Calculated properties

At the DFT (PBEsol) level, orthorhombic ordered Zr1.5Ti0.5N2O (space group Amm2, #38) (remark: doubtful: it relaxed to a cell whose proportions differ from the given one's by over 8%) shows an E_form of -2.13 eV per atom.